Simulation summary

At the OFR2 level, a vanadium-for-Ni substitution (site 2 of 2) in ScSbNi2O6 (space group R3) (1 in 8) shows a total magnetization of the cell of 1 μ_B and a largest single-site spin moment (m_max) of 2.275 μ_B. At the HSE06 hybrid DFT level, Zr3Pt3ZnAl2 (space group Amm2) (remark: doubtful: it includes the strain energy of another functional's geometry) shows a formation energy from the elements of -1.1 eV/atom. At the DFT-LDA level, Au substituting for Ti in anatase TiO2 (space group I41/amd) (1 in 10) shows a total magnetization of the cell of 0.999 μ_B and a largest single-site spin moment (m_max) of 0.358 μ_B. At the HISS level, a (110) slab of Ti3TaNb (space group C2/m) (12.8 Å film) shows a workfunction of 3.5 eV. At the r2SCAN meta-GGA level, V_Sr[0] in Sr2AgBi (space group Fm-3m) (32-atom cell) shows a calculated gap between the highest occupied and lowest unoccupied levels of 0.000 eV. According to HISS, the (100) surface of Mg2V3O8 (space group C2/m) (4.9 Å film) has a calculated band gap Eg of 3.7 eV. According to r2SCAN meta-GGA, Ca_Mo in molybdenum diarsenide (space group C2/m) (8.33% Ca) has a D(E) averaged from about 0.4 eV below to about 0.4 eV above EF of 0.365 states/eV per atom. At the revTPSS level, Fe_Si in α-quartz silicon(IV) oxide (1 in 9) (remark: doubtful: it includes the strain energy of another functional's geometry) shows a substitution energy E_sub of 6.8 eV. According to DFT (PBEsol), ZnAl2Se2S2 (space group P-42m) has a bulk modulus B0 of 52 GPa. According to DFT (PBEsol), the (110) surface of Fe2Ir (space group C2/m) (5.3 Å film) has a net magnetization of 1.9 μ_B/atom. At the DFT (PBEsol) level, a (110) slab of V3W3N4 (space group P4mm) (4.1 Å film) shows an E_surf of 1.7 J m⁻². At the r2SCAN+D3(BJ) level, Bi_Te (site 2 of 4) in ordered Hf0.5Ti0.5SeTe (space group P3m1) (1 in 12) shows a D(E) averaged from about 0.4 eV below to about 0.4 eV above EF of 0.340 states/eV per atom. According to SevenNet-l3i5 (machine-learned potential), a neutral Ga-on-Ni antisite in ScNiGa5 (space group P4/mmm) (28-atom cell, from the pure elements) has a defect formation energy of 1.9 eV. At the r2SCAN meta-GGA level, a (11-20) slab of BaMgZn2Ga2 (space group P-3m1) (6.6 Å film) shows a mean nearest-neighbour distance of 2.714 Å, a separation of the film's two opposite outermost atomic planes of 4.828 Å and a minimum nearest-neighbour distance of 2.489 Å. According to HSE06+D3(BJ), CuAsF5 (space group C2/c) (remark: not the ground state) has a calculated gap between the highest occupied and lowest unoccupied levels of 4.290 eV and a largest single-site spin moment (m_max) of 0.831 μ_B. According to mTASK, S_N in Ca3ZnN (space group Pm-3m) (1 in 8) has a D(E) averaged from about 0.4 eV below to about 0.4 eV above EF of 0.493 states/eV per atom. At the vdW-DF-C09 level, Rh_Te[0] in a sheet of GeRhTe3 (30-atom cell) (remark: doubtful: a missing or small moment may come from starting with too little spin, or none) shows a workfunction of 5.0 eV. At the r2SCAN meta-GGA level, a neutral Zn vacancy in ScZnCrO4 (space group Imma) (28-atom cell) shows a total magnetization of the cell of 0.029 μ_B and a largest single-site spin moment (m_max) of 2.210 μ_B. At the r2SCAN meta-GGA level, Ta_Ti (site 1 of 3) in Ti5Rh3 (space group P4/mmm) (1 in 20) shows a substitution energy E_sub of 1.1 eV. At the r2SCAN+SOC level, a (100) slab of MgZrAg (space group P4/nmm) (11.5 Å film) shows a D(E) averaged from about 0.2 eV below to about 0.2 eV above EF of 0.596 states/eV per atom. At the r2SCAN meta-GGA level, V_Ge[0] in CaCuPtGe2 (space group I-4m2) (25-atom cell) shows an average outward movement of the atoms coordinating the defect site of -0.522 Å and a maximum atomic displacement in the host lattice of 1.428 Å. At the DFT (PBEsol) level, ordered ZnS0.25Se0.5Te0.25 (space group Amm2) shows a formation energy from the elements of -0.6 eV/atom. At the PET-OMat-S (machine-learned potential) level, Se_Sb (next to 1 Al and 3 In) in ordered In0.5Al0.5As0.5Sb0.5 (space group Pm) (1 in 6) shows a substitution energy E_sub of -0.9 eV. According to HSE06 hybrid DFT, Ni substituting for Si in Y3FeAl3Si2 (space group P-62m) (1 in 6) has a substitution energy E_sub of 1.5 eV.